DFT results

formula & symmetry & functional & average volume per atom [Å³ per atom] \\
\hline
Hf$_6$V$_2$Ge & P$\bar{3}$m1, No. 164 & r²SCAN & 20.4 \\